Simulation summary

Task: estimate the r2SCAN with HSE06 band edges result for CoSi2 on Si(110), with segregated C (remark: this method failed its lab check).
Answer: E_c − E_F at the interface 0.64 eV and E_F − E_v at the interface 0.48 eV

Q: What does r2SCAN+rVV10 with HSE06 band edges give for Al(001) on top of CaF₂(110)?
A: The E_c − E_F at the interface is 3.22 eV.

Task: estimate the r2SCAN with HSE06 band edges result for the TiCu₂Al–O-terminated diamond(111) interface (remark: this method failed its lab check).
Answer: E_c − E_F at the interface 3.20 eV and E_F − E_v at the interface 2.10 eV

Task: estimate the r2SCAN with HSE06 band edges result for the VNi₂Ga–GaN(101̄0) interface (remark: this method failed its lab check).
Answer: E_c − E_F at the interface 0.93 eV and E_F − E_v at the interface 2.23 eV

Q: What does r2SCAN with HSE06 band edges give for the PdSi–β-Ga₂O₃(001) interface (remark: this method failed its lab check)?
A: The E_c − E_F at the interface is 0.49 eV and the E_F − E_v at the interface is 3.69 eV.

Q: What does r2SCAN+rVV10 with HSE06 band edges give for monolayer SnSe on ZrN(100) (remark: the sheet didn't stay whole; this method failed a lab check: a barrier's change between two contacts, against spectra)?
A: The E_c − E_F at the interface is 0.234 eV and the E_F − E_v at the interface is 1.311 eV.

Q: What does r2SCAN+rVV10 with HSE06 band edges give for Bi(0001) on top of quartz-type SiO₂(0001)?
A: The E_c − E_F at the interface is 1.86 eV.

Q: What does r2SCAN+rVV10 with HSE06 band edges give for ScAlN₂(100) [Pmc2₁] [wurtzite (11-20)] covered by Ta₂B(101) [I4/mcm] (remark: this method failed a lab check: a barrier's change between two metals on one substrate)?
A: The E_c − E_F at the interface is 1.70 eV and the E_F − E_v at the interface is 2.51 eV.

Task: estimate the r2SCAN+rVV10 with HSE06 band edges result for Sr₃GeO(100) [Pnma] covered by RhTe(101̄0) [P6₃/mmc] (remark: this method failed a lab check: a barrier's change between two metals on one substrate).
Answer: E_c − E_F at the interface 0.85 eV and E_F − E_v at the interface -0.19 eV

Q: What does r2SCAN with hybrid band edges give for amorphous Zr₀.₈Y₀.₂O₁.₉/Ge (remark: a learned potential made the glass; this method failed its lab check)?
A: The conduction band offset ΔE_c (positive if lower in Ge) is 2.213 eV and the valence band offset ΔE_v (positive if lower in Zr₀.₈Y₀.₂O₁.₉) is 2.762 eV.

Task: estimate the r2SCAN with HSE06 band edges result for the Ta₂AlC–GaN(0001) interface (remark: this method failed its lab check).
Answer: E_c − E_F at the interface 1.08 eV and E_F − E_v at the interface 2.07 eV

Task: estimate the r2SCAN with HSE06 band edges result for Mo5Si3 on Si(111), with segregated Zn (remark: this method failed its lab check).
Answer: E_c − E_F at the interface 0.68 eV and E_F − E_v at the interface 0.44 eV

Task: estimate the r2SCAN with HSE06 band edges result for the ScRh₃–6H-SiC(0001̄) interface (remark: this method failed its lab check).
Answer: E_c − E_F at the interface 1.32 eV and E_F − E_v at the interface 1.59 eV

Q: What does r2SCAN with HSE06 band edges give for the Au₂Pb–ZnTe(110) interface (remark: this method failed its lab check)?
A: The E_c − E_F at the interface is 1.26 eV and the E_F − E_v at the interface is 0.70 eV.

Q: What does r2SCAN+rVV10 with HSE06 band edges give for Pm-3m CuAu3(111) on Pn-3m SiC2N4(111) (remark: this method failed a lab check: a barrier's change between two metals on one substrate)?
A: The E_c − E_F at the interface is 3.63 eV and the E_F − E_v at the interface is 1.93 eV.

Task: estimate the r2SCAN+rVV10 with HSE06 band edges result for NiO(100) [Fm3̄m] covered by ZrSiSe(001) [P4/nmm] (remark: this method failed a lab check: a barrier's change between two metals on one substrate).
Answer: E_c − E_F at the interface 3.34 eV and E_F − E_v at the interface 1.29 eV

Q: What does r2SCAN with hybrid band edges give for amorphous Ta₀.₉Zn₀.₁O₂.₃₅/4H-SiC (remark: a learned potential made the glass; this method failed a lab check: barrier for electrons)?
A: The conduction band offset ΔE_c (positive if lower in 4H-SiC) is 0.257 eV.

Task: estimate the r2SCAN+rVV10 with HSE06 band edges result for Pm-3m ScAl3(110) on R-3m CuRhO2(01-12) (remark: this method failed a lab check: a barrier's change between two metals on one substrate).
Answer: E_c − E_F at the interface 1.21 eV and E_F − E_v at the interface 1.08 eV

Q: What does r2SCAN+rVV10 with HSE06 band edges give for La₂Si₂O₇(001) [P2₁/c] covered by Co₂Si(101) [Pnma] (remark: this method failed a lab check: a barrier's change between two metals on one substrate)?
A: The E_c − E_F at the interface is 2.82 eV and the E_F − E_v at the interface is 4.13 eV.

Task: estimate the r2SCAN with HSE06 band edges result for Rh on InAlAs2(001) (remark: this method failed a lab check: a barrier's change between two contacts on one III–V crystal; this method failed a lab check: a barrier's change between two nitrides or other such compounds on Si or Ge).
Answer: E_c − E_F at the interface 0.82 eV and E_F − E_v at the interface 0.54 eV

Task: estimate the r2SCAN+rVV10 with HSE06 band edges result for Zn₂SiO₄(112̄0) [R3̄] covered by TaN(101̄0) [P6̄m2] (remark: this method failed a lab check: a barrier's change between two metals on one substrate).
Answer: E_c − E_F at the interface 1.46 eV and E_F − E_v at the interface 3.39 eV

Task: estimate the r2SCAN with HSE06 band edges result for the YRh₂–4H-SiC(0001̄) interface (remark: this method failed its lab check).
Answer: E_c − E_F at the interface 1.33 eV and E_F − E_v at the interface 1.80 eV

Task: estimate the r2SCAN+rVV10 with HSE06 band edges result for SnS₂ monolayer in contact with ZrSiTe (remark: this method failed a lab check: a barrier's change between two contacts, against spectra).
Answer: E_c − E_F at the interface 0.293 eV and E_F − E_v at the interface 2.17 eV

Q: What does r2SCAN with HSE06 band edges give for the Mo₃P–Si(111) interface (remark: this method failed its lab check)?
A: The E_c − E_F at the interface is 0.50 eV and the E_F − E_v at the interface is 0.62 eV.

Q: What does r2SCAN with HSE06 band edges give for NiGe on Ge(001)?
A: The E_c − E_F at the interface is 0.62 eV and the E_F − E_v at the interface is 0.03 eV.
When NiGe on Ge is measured, the Schottky barrier for electrons is 0.5 eV (single crystal, (100) face, n-type, apparent barrier, ideality factor 1.49, I-V) and the Schottky barrier for holes is 0.49 eV (film, 298 K, sulfur-segregated interface, approximate, I-V thermionic emission).

Task: estimate the r2SCAN with HSE06 band edges result for the TaSi₂–ZnS(110) interface (remark: this method failed a lab check: a barrier's change between two contacts on one III–V crystal; this method failed a lab check: a barrier's change between two nitrides or other such compounds on Si or Ge).
Answer: E_c − E_F at the interface 1.36 eV and E_F − E_v at the interface 2.00 eV

Q: What does r2SCAN with HSE06 band edges give for the Ta₂B–O-terminated diamond(001) interface (remark: this method failed its lab check)?
A: The E_c − E_F at the interface is 3.08 eV and the E_F − E_v at the interface is 2.22 eV.

Q: What does r2SCAN with HSE06 band edges give for the VGe₂–β-Ga₂O₃(001) interface (remark: this method failed its lab check)?
A: The E_c − E_F at the interface is 0.44 eV and the E_F − E_v at the interface is 3.75 eV.

Q: What does r²SCAN give for ScSi(010)/Si(001) interface with interstitial H (1.69×10¹⁴ per cm²) (remark: the Fermi level reaches a band edge; an idealized interface; this method failed its lab check)?
A: The electron injection barrier at the contact is -0.04 eV and the Φ_Bp is 0.82 eV.

Q: What does r2SCAN+rVV10 with HSE06 band edges give for KErTe₂(101̄4) [R3̄m] covered by ScPt₃(110) [Pm3̄m] (remark: this method failed a lab check: a barrier's change between two metals on one substrate; 4f levels left out)?
A: The E_c − E_F at the interface is 0.57 eV and the E_F − E_v at the interface is 1.07 eV.

Task: estimate the r2SCAN+rVV10 with HSE06 band edges result for CaTa₄O₁₁(112̄0) [P6₃22] covered by Ho(0001) [P6₃/mmc] (remark: this method failed a lab check: a barrier's change between two metals on one substrate; 4f levels left out).
Answer: E_c − E_F at the interface 0.56 eV and E_F − E_v at the interface 4.39 eV

Q: What does r2SCAN+rVV10 with HSE06 band edges give for ZnSiAs₂(101) [I4̄2d] covered by Ag(110) [Fm3̄m] (remark: this method failed a lab check: a barrier's change between two metals on one substrate)?
A: The E_c − E_F at the interface is 1.33 eV and the E_F − E_v at the interface is 0.36 eV.